DFT results

formula & system & method & remark & minimum interatomic distance to Y [Å] \\
\hline
an extra Y atom in hydrogenated amorphous silicon carbide (SiC:H) with 42% H & charge 0, mean over cells' lowest sites & r2SCAN & this method missed its lab check; the glass is a bond-switching model; charge or spin leaves the guest in some cells & 2.13 \\